LiEuGdS3 in C2/m by HSE06 -> computed direct gap E_g^dir 0.79 eV
NaLa2SbO6 in R-3 by HSE06 -> computed direct gap E_g^dir 6.18 eV, computed SOC-corrected band gap 5.78 eV, computed min. direct gap (incl. SOC) 6.17 eV